With DFT-HSE06, we obtain for a (010)-oriented monoclinic Ag₂MnCr₂Se₆ surface in C2/m, no. 12 (terminated by CrSe₂ over Ag, from the bulk band edges) an electron affinity (EA) of 5.0 eV.

Calculations on the (01-12) surface of Mg3WO6 in R-3 (ending in MgO2 over Mg, from the bulk band edges) with DFT-HSE06 yield an electron affinity (EA) of 2.2 eV.

Calculations on a (20-1)-oriented monoclinic Cu₂Al₂SeS₃ surface in C2, no. 5 (terminated by Cu over S, from the bulk band edges) with DFT-HSE06 yield an electron affinity (EA) of 3.2 eV.

With DFT-HSE06, we obtain for a (001)-oriented orthorhombic magnesium ferrite surface in Cmcm, no. 63 (terminated by O over Fe, from the bulk band edges) an electron affinity (EA) of 4.8 eV.